Relaxed structures from a DFT study of these cases:
- the W-O pair (W on Ru's site and interstitial O) in Ru (P63/mmc); 96-site supercell
- W on Ru's site in Ru (P63/mmc); 96-site supercell
- interstitial O in Ru (P63/mmc); 96-site supercell

They can include metastable forms, forms that only their symmetry keeps from distorting, and reference structures, such as a clean host or a free molecule. Many lattices were held, and may come from another functional. Learned potentials proposed many of the starting structures, and made any amorphous part.

A supercell with W in place of Ru and interstitial O (1 O, 95 Ru and 1 W atoms), relaxed in r2SCAN:
97
Lattice="10.8325 0 0 -5.4162 9.3812 0 0 0 12.8055" pbc="T T T"
O 1.367 0.775 0.423
Ru 5.417 1.555 1.072
Ru 8.101 1.563 1.062
Ru -1.365 3.93 1.062
Ru 1.374 3.928 1.07
Ru 4.054 3.916 1.072
Ru 6.771 3.908 1.066
Ru -2.7 6.258 1.072
Ru -0.003 6.251 1.068
Ru 2.706 6.255 1.067
Ru 5.406 6.257 1.072
Ru -1.355 8.6 1.076
Ru 1.356 8.603 1.068
Ru 4.056 8.573 1.07
W -0.155 1.653 1.207
Ru 2.876 1.661 1.198
Ru -4.063 8.406 1.198
Ru 1.372 0.771 3.247
Ru 4.089 0.771 3.242
Ru 6.771 0.784 3.211
Ru 9.444 0.761 3.238
Ru 5.424 3.131 3.21
Ru 8.122 3.128 3.209
Ru 0 3.167 3.238
Ru 2.711 3.157 3.241
Ru -1.355 5.471 3.211
Ru 1.353 5.472 3.215
Ru 4.059 5.474 3.209
Ru 6.771 5.464 3.21
Ru -2.685 7.8 3.242
Ru 0.002 7.816 3.213
Ru 2.708 7.819 3.215
Ru 5.392 7.8 3.241
Ru -0.004 1.566 5.335
Ru 5.422 1.569 5.345
Ru 8.114 1.574 5.346
Ru -1.368 3.913 5.346
Ru 4.069 3.915 5.342
Ru 6.77 3.909 5.344
Ru -2.71 6.246 5.345
Ru 5.415 6.245 5.342
Ru 0 6.256 5.341
Ru 2.705 6.256 5.341
Ru -1.348 8.596 5.345
Ru 1.353 8.599 5.341
Ru 2.718 1.574 5.353
Ru 1.361 3.917 5.357
Ru -4.066 8.586 5.353
Ru 4.058 8.59 5.357
Ru 1.35 0.784 7.463
Ru 4.076 0.777 7.462
Ru 6.765 0.781 7.471
Ru 9.462 0.779 7.457
Ru -0.006 3.142 7.457
Ru 2.709 3.145 7.461
Ru 5.416 3.13 7.48
Ru 8.119 3.13 7.48
Ru -1.356 5.477 7.471
Ru 1.352 5.481 7.472
Ru 4.059 5.474 7.472
Ru 6.768 5.471 7.48
Ru -2.697 7.808 7.462
Ru 0.001 7.817 7.471
Ru 2.699 7.815 7.472
Ru 5.401 7.808 7.461
Ru -0.066 1.602 9.528
Ru 2.768 1.601 9.523
Ru -4.065 8.529 9.523
Ru 5.413 1.564 9.602
Ru 8.117 1.569 9.593
Ru -1.362 3.912 9.593
Ru 1.353 3.919 9.589
Ru 4.058 3.912 9.603
Ru 6.767 3.911 9.616
Ru -2.71 6.257 9.602
Ru 0 6.257 9.61
Ru 2.704 6.257 9.611
Ru 5.412 6.256 9.603
Ru -1.35 8.597 9.597
Ru 1.351 8.598 9.61
Ru 4.053 8.595 9.589
Ru 1.352 0.783 11.354
Ru 4.063 0.788 11.715
Ru 6.767 0.786 11.734
Ru 9.461 0.782 11.713
Ru -0.009 3.142 11.713
Ru 2.715 3.129 11.716
Ru 5.409 3.126 11.743
Ru 8.13 3.124 11.739
Ru -1.359 5.473 11.734
Ru 1.35 5.467 11.74
Ru 4.062 5.472 11.74
Ru 6.768 5.479 11.743
Ru -2.714 7.814 11.715
Ru -0.005 7.821 11.744
Ru 2.711 7.824 11.74
Ru 5.418 7.811 11.716

A supercell with W in place of Ru and interstitial O (1 O, 95 Ru and 1 W atoms), relaxed in r2SCAN:
97
Lattice="10.8325 0 0 -5.4162 9.3812 0 0 0 12.8055" pbc="T T T"
Ru 2.737 1.57 1.087
Ru 5.416 1.559 1.069
Ru 8.096 1.57 1.087
Ru -1.374 3.93 1.087
Ru 1.374 3.93 1.087
Ru 4.054 3.904 1.067
Ru 6.778 3.904 1.067
Ru 0 6.244 1.071
Ru -2.704 6.256 1.069
Ru 2.704 6.256 1.069
Ru 5.416 6.263 1.067
Ru -4.054 8.571 1.087
Ru -1.363 8.604 1.071
Ru 1.363 8.604 1.071
Ru 4.054 8.571 1.087
W 0 1.564 1.443
Ru 4.066 0.784 3.213
Ru 6.766 0.784 3.213
Ru 2.715 3.131 3.217
Ru 5.416 3.129 3.199
Ru 8.117 3.131 3.217
Ru -1.358 5.475 3.213
Ru 1.358 5.475 3.213
Ru 4.063 5.472 3.199
Ru 6.769 5.472 3.199
Ru -2.708 7.813 3.213
Ru 0 7.818 3.196
Ru 2.708 7.813 3.213
Ru 5.416 7.809 3.217
Ru 1.42 0.744 3.278
Ru 9.413 0.744 3.278
Ru 0 3.203 3.278
Ru 5.416 1.566 5.341
Ru 4.066 3.911 5.339
Ru 6.767 3.911 5.339
Ru -2.71 6.253 5.341
Ru 0 6.258 5.333
Ru 2.71 6.253 5.341
Ru 5.416 6.25 5.339
Ru -1.351 8.598 5.333
Ru 1.351 8.598 5.333
Ru 0 1.564 5.351
Ru 2.723 1.576 5.359
Ru 8.109 1.576 5.359
Ru -1.372 3.916 5.359
Ru 1.372 3.916 5.359
Ru -4.065 8.58 5.359
Ru 4.065 8.58 5.359
Ru 1.36 0.779 7.474
Ru 4.072 0.777 7.469
Ru 6.761 0.777 7.469
Ru 9.473 0.779 7.474
Ru 0 3.134 7.474
Ru 2.716 3.132 7.47
Ru 5.416 3.128 7.472
Ru 8.117 3.132 7.47
Ru -1.355 5.483 7.469
Ru 1.355 5.483 7.469
Ru 4.063 5.472 7.472
Ru 6.77 5.472 7.472
Ru -2.699 7.811 7.469
Ru 0 7.818 7.466
Ru 2.699 7.811 7.469
Ru 5.416 7.809 7.47
Ru 0 1.564 9.577
Ru 2.738 1.575 9.568
Ru 5.416 1.564 9.602
Ru 8.094 1.575 9.568
Ru -1.379 3.93 9.568
Ru 1.379 3.93 9.568
Ru 4.064 3.91 9.6
Ru 6.768 3.91 9.6
Ru -2.708 6.254 9.602
Ru 0 6.264 9.598
Ru 2.708 6.254 9.602
Ru 5.416 6.252 9.6
Ru -4.057 8.568 9.568
Ru -1.345 8.594 9.598
Ru 1.345 8.594 9.598
Ru 4.057 8.568 9.568
Ru 1.529 0.681 11.619
Ru 9.303 0.681 11.619
Ru 0 3.329 11.619
Ru 4.068 0.788 11.737
Ru 6.764 0.788 11.737
Ru 2.711 3.129 11.73
Ru 5.416 3.124 11.742
Ru 8.122 3.129 11.73
Ru -1.362 5.474 11.737
Ru 1.362 5.474 11.737
Ru 4.06 5.474 11.742
Ru 6.773 5.474 11.742
Ru -2.71 7.809 11.737
Ru 0 7.818 11.747
Ru 2.71 7.809 11.737
Ru 5.416 7.814 11.73
O 0 1.564 12.347

A supercell with W in place of Ru and interstitial O (1 O, 95 Ru and 1 W atoms), relaxed in r2SCAN:
97
Lattice="10.8325 0 0 -5.4162 9.3812 0 0 0 12.8055" pbc="T T T"
W 0 1.564 1.113
Ru 2.746 1.582 1.099
Ru 5.416 1.561 1.073
Ru 8.086 1.582 1.099
Ru -1.389 3.933 1.099
Ru 1.389 3.933 1.099
Ru 4.061 3.908 1.077
Ru 6.771 3.908 1.077
Ru -2.706 6.255 1.073
Ru 0 6.26 1.076
Ru 2.706 6.255 1.073
Ru 5.416 6.255 1.077
Ru -4.059 8.557 1.099
Ru -1.349 8.596 1.076
Ru 1.349 8.596 1.076
Ru 4.059 8.557 1.099
Ru 1.369 0.773 3.213
Ru 4.069 0.778 3.21
Ru 6.764 0.778 3.21
Ru 9.463 0.773 3.213
Ru 0 3.145 3.213
Ru 2.713 3.13 3.213
Ru 5.416 3.127 3.202
Ru 8.119 3.13 3.213
Ru -1.354 5.48 3.21
Ru 1.354 5.48 3.21
Ru 4.062 5.472 3.202
Ru 6.77 5.472 3.202
Ru -2.701 7.814 3.21
Ru 0 7.818 3.212
Ru 2.701 7.814 3.21
Ru 5.416 7.812 3.213
Ru 0 1.564 5.319
Ru 2.725 1.574 5.332
Ru 5.416 1.565 5.338
Ru 8.108 1.574 5.332
Ru -1.371 3.918 5.332
Ru 1.371 3.918 5.332
Ru 4.067 3.912 5.334
Ru 6.765 3.912 5.334
Ru 5.416 6.248 5.334
Ru -2.709 6.253 5.338
Ru 0 6.258 5.346
Ru 2.709 6.253 5.338
Ru -4.062 8.58 5.332
Ru -1.351 8.598 5.346
Ru 1.351 8.598 5.346
Ru 4.062 8.58 5.332
Ru 1.413 0.748 7.39
Ru 9.42 0.748 7.39
Ru 0 3.195 7.39
Ru 4.065 0.782 7.47
Ru 6.767 0.782 7.47
Ru 2.716 3.132 7.459
Ru 5.416 3.13 7.476
Ru 8.117 3.132 7.459
Ru -1.356 5.475 7.47
Ru 1.356 5.475 7.47
Ru 4.064 5.471 7.476
Ru 6.768 5.471 7.476
Ru -2.707 7.815 7.47
Ru 0 7.818 7.481
Ru 2.707 7.815 7.47
Ru 5.416 7.809 7.459
Ru 0 1.564 9.23
Ru 2.716 1.563 9.577
Ru 5.416 1.561 9.604
Ru 8.116 1.563 9.577
Ru -1.357 3.916 9.577
Ru 1.357 3.916 9.577
Ru 4.058 3.907 9.607
Ru 6.774 3.907 9.607
Ru 0 6.25 9.607
Ru -2.706 6.255 9.604
Ru 2.706 6.255 9.604
Ru 5.416 6.259 9.607
Ru -4.057 8.593 9.577
Ru -1.358 8.602 9.607
Ru 1.358 8.602 9.607
Ru 4.057 8.593 9.577
O 0 1.564 11.108
Ru 4.067 0.789 11.739
Ru 6.765 0.789 11.739
Ru 2.714 3.131 11.742
Ru 5.416 3.124 11.739
Ru 8.118 3.131 11.742
Ru -1.363 5.473 11.739
Ru 1.363 5.473 11.739
Ru 4.059 5.474 11.739
Ru 6.773 5.474 11.739
Ru -2.712 7.81 11.739
Ru 0 7.818 11.737
Ru 2.712 7.81 11.739
Ru 5.416 7.811 11.742
Ru 1.521 0.686 11.855
Ru 9.312 0.686 11.855
Ru 0 3.32 11.855

A supercell with W in place of Ru and interstitial O (1 O, 95 Ru and 1 W atoms), relaxed in r2SCAN:
97
Lattice="10.8325 0 0 -5.4162 9.3812 0 0 0 12.8055" pbc="T T T"
W 0.011 1.548 1.095
Ru 2.725 1.573 1.065
Ru 5.422 1.562 1.064
Ru 8.106 1.569 1.089
Ru 1.363 3.901 1.087
Ru 4.06 3.905 1.065
Ru 6.768 3.9 1.09
Ru -2.701 6.26 1.09
Ru -0.005 6.258 1.091
Ru 2.702 6.251 1.065
Ru 5.421 6.254 1.065
Ru -4.057 8.589 1.065
Ru -1.356 8.595 1.065
Ru 1.355 8.603 1.067
Ru 4.062 8.588 1.065
Ru -1.366 3.92 1.439
Ru 1.36 0.777 3.207
Ru 4.062 0.781 3.196
Ru 6.774 0.78 3.207
Ru 9.469 0.766 3.222
Ru 2.705 3.129 3.204
Ru 5.414 3.127 3.201
Ru 1.36 5.474 3.215
Ru 4.061 5.475 3.195
Ru 6.765 5.476 3.21
Ru -2.712 7.817 3.207
Ru 0.003 7.818 3.203
Ru 2.71 7.815 3.2
Ru 5.415 7.817 3.199
Ru 0.053 3.108 3.288
Ru 8.067 3.093 3.28
Ru -1.351 5.543 3.29
Ru 0.002 1.549 5.341
Ru 2.713 1.569 5.338
Ru 5.414 1.562 5.328
Ru 4.062 3.91 5.334
Ru 6.756 3.913 5.345
Ru -2.721 6.263 5.35
Ru 0.012 6.265 5.348
Ru 2.712 6.255 5.338
Ru 5.413 6.255 5.336
Ru -4.067 8.594 5.342
Ru -1.353 8.601 5.329
Ru 1.354 8.598 5.336
Ru 4.065 8.588 5.345
Ru 8.117 1.555 5.356
Ru -1.361 3.909 5.354
Ru 1.373 3.913 5.355
Ru 1.36 0.777 7.463
Ru 4.065 0.781 7.462
Ru 6.76 0.775 7.464
Ru 9.479 0.774 7.463
Ru 0.006 3.123 7.468
Ru 2.717 3.124 7.465
Ru 5.408 3.123 7.464
Ru 8.117 3.123 7.467
Ru -1.354 5.483 7.468
Ru 1.362 5.48 7.461
Ru 4.063 5.473 7.468
Ru 6.763 5.475 7.461
Ru -2.707 7.824 7.465
Ru 0.001 7.826 7.465
Ru 2.706 7.815 7.469
Ru 5.416 7.817 7.469
Ru 0.005 1.532 9.575
Ru 8.118 1.538 9.561
Ru 2.718 1.564 9.587
Ru 5.409 1.559 9.594
Ru -1.36 3.911 9.564
Ru 1.387 3.922 9.56
Ru 4.063 3.909 9.601
Ru 6.741 3.921 9.569
Ru -2.733 6.271 9.567
Ru 0.025 6.275 9.569
Ru 2.711 6.255 9.594
Ru 5.416 6.254 9.596
Ru -4.064 8.595 9.594
Ru -1.353 8.609 9.596
Ru 1.354 8.6 9.6
Ru 4.066 8.593 9.589
Ru 0.161 3.048 11.604
Ru 7.961 3.032 11.606
Ru -1.353 5.663 11.607
Ru 1.359 0.776 11.729
Ru 4.063 0.782 11.737
Ru 6.78 0.776 11.733
Ru 9.474 0.772 11.728
Ru 2.71 3.135 11.735
Ru 5.412 3.134 11.737
Ru 1.358 5.473 11.73
Ru 4.062 5.471 11.741
Ru 6.768 5.474 11.735
Ru -2.716 7.816 11.734
Ru 0.01 7.819 11.737
Ru 2.707 7.819 11.737
Ru 5.42 7.82 11.738
O -1.363 3.914 12.368

A supercell with W in place of Ru and interstitial O (1 O, 95 Ru and 1 W atoms), relaxed in r2SCAN:
97
Lattice="10.8325 0 0 -5.4162 9.3812 0 0 0 12.8055" pbc="T T T"
O 1.327 2.33 0.214
W -0.175 1.462 1.133
Ru 2.881 1.464 1.126
Ru 5.406 1.552 1.073
Ru 8.101 1.572 1.069
Ru -1.391 3.93 1.082
Ru 4.085 3.922 1.086
Ru 6.769 3.902 1.064
Ru 1.354 4.108 1.126
Ru -2.703 6.257 1.063
Ru 0.007 6.254 1.072
Ru 2.693 6.251 1.073
Ru 5.41 6.256 1.064
Ru -4.063 8.557 1.082
Ru -1.35 8.605 1.072
Ru 1.356 8.601 1.071
Ru 4.057 8.575 1.069
Ru 1.361 0.772 3.215
Ru 4.074 0.771 3.239
Ru 6.768 0.782 3.215
Ru 9.446 0.763 3.245
Ru -0.005 3.139 3.215
Ru 2.709 3.128 3.214
Ru 5.418 3.127 3.21
Ru 8.12 3.129 3.21
Ru -1.361 5.474 3.213
Ru 1.35 5.488 3.239
Ru 4.063 5.474 3.21
Ru 6.769 5.472 3.193
Ru -2.71 7.811 3.213
Ru 0 7.818 3.21
Ru 2.707 7.816 3.215
Ru 5.416 7.813 3.21
Ru -0.002 1.562 5.326
Ru 2.711 1.567 5.345
Ru 5.419 1.564 5.343
Ru -1.365 3.909 5.339
Ru 1.359 3.909 5.345
Ru 4.063 3.909 5.331
Ru 6.769 3.913 5.337
Ru -2.714 6.251 5.34
Ru -0.004 6.259 5.343
Ru 2.709 6.256 5.343
Ru 5.419 6.251 5.337
Ru -4.067 8.59 5.339
Ru -1.352 8.593 5.343
Ru 1.351 8.598 5.34
Ru 8.113 1.571 5.353
Ru 4.063 8.586 5.353
Ru 1.351 0.781 7.467
Ru 4.066 0.778 7.47
Ru 6.764 0.775 7.472
Ru 9.476 0.78 7.468
Ru -0.002 3.125 7.467
Ru 2.709 3.127 7.463
Ru 5.416 3.129 7.471
Ru 8.12 3.129 7.47
Ru -1.36 5.475 7.471
Ru 1.353 5.478 7.47
Ru 4.064 5.471 7.471
Ru 6.769 5.472 7.471
Ru -2.709 7.812 7.471
Ru 0.002 7.819 7.471
Ru 2.7 7.816 7.472
Ru 5.415 7.813 7.47
Ru -0.007 1.56 9.593
Ru 2.719 1.564 9.585
Ru 5.42 1.561 9.597
Ru 8.117 1.565 9.59
Ru -1.369 3.914 9.583
Ru 1.36 3.918 9.585
Ru 4.072 3.914 9.592
Ru 6.768 3.909 9.603
Ru -2.711 6.253 9.601
Ru -0.002 6.259 9.597
Ru 2.708 6.258 9.597
Ru 5.416 6.252 9.603
Ru -4.065 8.583 9.583
Ru -1.351 8.595 9.597
Ru 1.352 8.599 9.611
Ru 4.06 8.592 9.59
Ru 1.368 0.666 11.668
Ru 4.089 0.763 11.706
Ru 6.77 0.785 11.735
Ru 9.451 0.766 11.706
Ru 5.406 3.129 11.736
Ru 8.128 3.131 11.733
Ru -0.093 3.197 11.668
Ru 2.797 3.178 11.667
Ru -1.355 5.46 11.731
Ru 1.351 5.505 11.706
Ru 4.059 5.463 11.736
Ru 6.768 5.471 11.738
Ru -2.719 7.823 11.731
Ru -0.005 7.815 11.739
Ru 2.711 7.815 11.735
Ru 5.422 7.819 11.733
